When Gd3O4 in #139 is calculated with r2SCAN meta-GGA, the cell volume per atom is 15.6 Å3/atom.
When CuHgO2 in I41/a is calculated with r2SCAN meta-GGA, the largest altermagnetic band splitting is 0.29 eV, the average altermagnetic spin splitting is 0.084 eV and the energy by which the lowest altermagnetic ordering is favored over its best non-AM competitor is 6.8 meV per magnetic atom.
We ran r2SCAN+rVV10 on NaGaSn7 in #160 and found that its cell volume per atom is 31.1 Å3/atom.
We ran r2SCAN meta-GGA on HfZr4C4 in #87 (non-spin-polarized) and found that its volumetric mass density is 7.55 g/cm3, its energy of cohesion is 7.56 eV atom⁻¹ and its DOS(EF) is 0.237 per eV per atom.
When Mn7Si2O18 in P42/mnm is calculated with r2SCAN+U, the B0 is 261 GPa.
We ran r2SCAN meta-GGA on Sr2MnO3 in #31 and found that its spin-spiral energy gain over the lowest collinear state is 8.2 meV per magnetic atom, its modulation period of the spiral spin structure is 10 Å, its deviation from collinearity of the nearest mutually rotated spins in the spin spiral is 68 degrees and its twist rate of the spin spiral is 369 ° per nm.
We ran r2SCAN+rVV10 on a LiBiPo2(0001) slab in #166 and found that its surface formation energy is 0.32 J/m².
We ran r2SCAN meta-GGA on Nb4V12BeSiB8 in #124 and found that its cell volume per atom is 11.3 Å3/atom.